{"compound": "Cs₃RbTe₂Cl₈Br₄", "space_group": "P-4m2", "method": "PET-MAD-S 1.6 (machine-learned potential)", "heat of formation [eV per atom]": -1.48}
{"compound": "WV2O6", "space_group": "P42/mnm", "method": "DFT (PBEsol)", "heat of formation [eV per atom]": -2.31}
{"compound": "Sc₂SnGeSb₂Te₈", "space_group": "Pm", "method": "r2SCAN+rVV10", "heat of formation [eV per atom]": -0.59}
{"compound": "Ni5CuAu3", "space_group": "Imm2", "method": "MACE-MPA-0 (machine-learned potential)", "heat of formation [eV per atom]": 0.09}
{"compound": "Sr₂CdSb₂", "space_group": "Cmc2₁", "method": "hybrid DFT (HSE06)", "heat of formation [eV per atom]": -0.97}
{"compound": "Ta₄W₃Ir", "space_group": "Pmmm", "method": "DFT (PBEsol)", "heat of formation [eV per atom]": -0.24}
{"compound": "Hf₂Co₄Ga₃", "space_group": "C2/m", "method": "hybrid DFT (HSE06)", "remark": "doubtful: it includes the strain energy of another functional's geometry", "heat of formation [eV per atom]": -0.44}
{"compound": "TaNb3Co12", "space_group": "Im-3m", "method": "DFT (PBEsol)", "heat of formation [eV per atom]": -0.23}
{"compound": "In₄GaAlSb₆", "space_group": "P3m1", "method": "BLYP", "remark": "doubtful: it includes the strain energy of another functional's geometry", "heat of formation [eV per atom]": -0.20}
{"compound": "Ti3Ge", "space_group": "Cmcm", "method": "DFT (PBEsol)", "heat of formation [eV per atom]": -0.49}
{"compound": "Sc₆Sb₂P", "space_group": "P-62m", "method": "DFT (PBEsol)", "heat of formation [eV per atom]": -0.94}
{"compound": "Bi₄Sb₂SeTe₈", "space_group": "Cm", "system": "two-dimensional (2D) nanosheet, thickness 1 layer", "method": "rev-vdW-DF2", "heat of formation [eV per atom]": -0.14}
{"compound": "cadmium metavanadate", "space_group": "Amm2", "method": "hybrid DFT (HSE06)", "heat of formation [eV per atom]": -2.13}
{"compound": "SrTiIr", "space_group": "P4/nmm", "method": "DFT (LDA)", "remark": "doubtful: it includes the strain energy of another functional's geometry", "heat of formation [eV per atom]": -0.48}
{"compound": "TaV₅N₁₀", "space_group": "Cm", "method": "MACE-MPA-0 (machine-learned potential)", "heat of formation [eV per atom]": -0.62}
{"compound": "AlIn₂Se₃", "space_group": "P1", "method": "MACE-MPA-0+D3(BJ) (machine-learned potential)", "heat of formation [eV per atom]": -0.56}
{"compound": "Au5Al", "space_group": "P-62m", "method": "DFT (PBEsol)", "heat of formation [eV per atom]": -0.17}
{"compound": "CsAlSe2", "space_group": "C2/c", "method": "hybrid DFT (HSE06)", "heat of formation [eV per atom]": -1.35}
{"compound": "PtSeO₃", "space_group": "P2₁/m", "method": "mBEEF", "remark": "doubtful: it includes the strain energy of another functional's geometry", "heat of formation [eV per atom]": -0.64}
{"compound": "CoMg₃In", "space_group": "P4/mmm", "method": "DFT (r2SCAN)", "heat of formation [eV per atom]": 0.26}
{"compound": "Sr₂Mg₂GaSn", "space_group": "Pmc2₁", "method": "DFT (PBEsol)", "heat of formation [eV per atom]": -0.46}
{"compound": "PdBiTe", "space_group": "P2₁3", "method": "DFT (LDA)", "remark": "doubtful: it includes the strain energy of another functional's geometry", "heat of formation [eV per atom]": -0.35}
{"compound": "CaPt₂AlSi", "space_group": "P4/nmm", "method": "N12", "remark": "doubtful: it includes the strain energy of another functional's geometry", "heat of formation [eV per atom]": -0.94}
{"compound": "Ta₃CSe₃", "space_group": "R-3", "method": "DFT (r2SCAN)", "remark": "doubtful: it includes the strain energy of another functional's geometry", "heat of formation [eV per atom]": -0.80}
{"compound": "Te₄Bi₃AsCl₄", "space_group": "Cm", "method": "rVV10", "heat of formation [eV per atom]": -0.62}
{"compound": "Ir2Pd2Co3NiSi4", "space_group": "Fmm2", "method": "DFT (PBEsol)", "heat of formation [eV per atom]": -0.55}
{"compound": "Au₃O₄", "space_group": "P2₁/c", "method": "r2SCAN+rVV10", "heat of formation [eV per atom]": -0.11}
{"compound": "Zr₆GaBi₂", "space_group": "P-62m", "method": "DFT (PBEsol)", "heat of formation [eV per atom]": -0.50}
{"compound": "ZrPdSn", "space_group": "P63/mmc", "method": "hybrid DFT (HSE06)", "remark": "doubtful: it includes the strain energy of another functional's geometry", "heat of formation [eV per atom]": -0.82}
{"compound": "Ca3Pd2Sn3", "space_group": "C2/m", "method": "DFT (PBEsol)", "heat of formation [eV per atom]": -0.73}
{"compound": "LuSc5Ru4Al2", "space_group": "I4/mmm", "method": "OFR2", "remark": "doubtful: it includes the strain energy of another functional's geometry", "heat of formation [eV per atom]": -0.56}
{"compound": "La₂YGa₃N₆", "space_group": "C2", "method": "PET-OMAD-S (machine-learned potential)", "heat of formation [eV per atom]": -0.88}